| formula | system | theory | remark | result |
|---|---|---|---|---|
| AlN in the zinc blende structure with titanium occupying 4.17% of the cation sites and carbon 4.17% of the anion sites | zero external stress, random alloy modelled by one Al₄₆Ti₂C₂N₄₆ SQS | r²SCAN+rVV10 | - | unit-cell volume per cation site 21.05 Å3 |
| polar orthorhombic (Pca21) Hf0.5Zr0.5O2 with Al on 6.25% of the cation sites and compensating vacancies on 1.56% of the O sites | (111) film at -2% biaxial strain, one quasi-random Hf15Zr15Al2O63 cell | r²SCAN+rVV10 | the polar phase is strongly distorted | unit-cell volume per cation site 32.99 Å3; mean polar shift of the anions from ideal fluorite positions 0.170 Å; mean of the two in-plane normal stresses (positive in tension) -4.0 GPa |
| non-polar orthorhombic (Pbcn) Hf0.5Zr0.5O2 with C on 6.25% of the cation sites | stress-free, one quasi-random Hf15Zr15C2O64 cell | r²SCAN+rVV10 | - | unit-cell volume per cation site 36.54 Å3 |
| polar orthorhombic (Pca21) ZrO2 with Ti on 6.25% of the cation sites | (001) film at -2% biaxial strain, one quasi-random Zr30Ti2O64 cell, lowest unconstrained path found for polarization reversal in 32 formula units | r²SCAN+rVV10 | - | transition-state cell volume normalised by the number of cation sites 32.69 Å3; calculated VBM–CBM gap (at the transition state) 3.5 eV |